Computed values

DFT-PBEsol predicts that Ni<sub>2</sub>AuIn<sub>2</sub> [No. 127] has a frequency of the lowest Γ-point optical mode (negative values denote imaginary frequencies) of 39.04 1/cm.